At the optPBE-vdW level, SnTe (R-3m) (+1.5% biaxial strain in the (0001) plane) shows a total energy per atom referenced to zero strain of 2.927 meV atom⁻¹ and a half-trace of the in-plane stress tensor (compression negative) of 0.861 GPa. According to DFT (PBEsol), gamma-Ge3N4 (Fd-3m) (-2% uniaxial strain along [001]) has a total energy per atom referenced to zero strain of 3.557 meV atom⁻¹ and a uniaxial stress (+ tensile, − compressive) of -5.678 GPa. At the vdW-DF-cx level, rhombohedral Au2 Cu1 Sn1 (R3m) (ε<sub>biax</sub> = -1.5% in the (10-10) plane) (remark: doubtful) shows a total energy per atom referenced to zero strain of 1.312 meV atom⁻¹. According to mBEEF, tetragonal Al1 N2 Sc1 (I4<sub>1</sub>/amd) (ε<sub>biax</sub> = -1.5% in the (110) plane) has a total energy per atom referenced to zero strain of 8.022 meV atom⁻¹ and a half-trace of the in-plane stress tensor (compression negative) of -8.800 GPa. According to PET-OMat-S (machine-learned potential), rhombohedral Al2 In3 P1 Sb4 (R3m) (ε<sub>biax</sub> = +1% in the (0001) plane) has a total energy per atom referenced to zero strain of 1.791 meV atom⁻¹ and a half-trace of the in-plane stress tensor (compression negative) of 0.895 GPa. According to r2SCAN meta-GGA, tetragonal Cs1 In2 K1 Pb2 (P4mm) (sheared by +3.38% between the [100] and [001] axes) has a total energy per atom referenced to zero strain of 0.700 meV atom⁻¹ and a shear stress component of 0.171 GPa. According to r2SCAN meta-GGA, monoclinic C3 Mg2 (C2/m) (ε<sub>biax</sub> = +1.5% in the (100) plane) has a total energy per atom referenced to zero strain of 2.083 meV atom⁻¹ and a half-trace of the in-plane stress tensor (compression negative) of 1.994 GPa. At the PBEsol+D3(BJ) level, cubic ZnTe (uniaxially strained by -1.6% along [111]) shows a total energy per atom referenced to zero strain of 1.849 meV atom⁻¹ and a uniaxial stress (+ tensile, − compressive) of -1.353 GPa.